Computed values

Task: estimate the PBEsol+DMFT result for Fe1 Mg2 O6 Ta1 (R3, No. 146) (remark: not the ground state).
Answer: maximum long-time d-shell magnetic moment in the paramagnetic phase 4.712 μ_B and largest equal-time local magnetic moment of any d shell 4.739 μ_B

Task: estimate the HSE06 result for the (1 1 0) surface of molybdenum(IV) oxide (Fm-3m, No. 225) (8.7 Å thick film).
Answer: ionisation energy 4.88 eV

Q: What does r2SCAN give for the Ti_Sc defect in Sc1 Te2 (C2/m, No. 12) (1 out of 10)?
A: The ΔE_sub is 1.30 eV.

Q: What does PET-OMAD-S (machine-learned potential) give for Nb6 Pt1 V1 (I4/mmm, No. 139)?
A: The E_f is -0.15 eV/atom.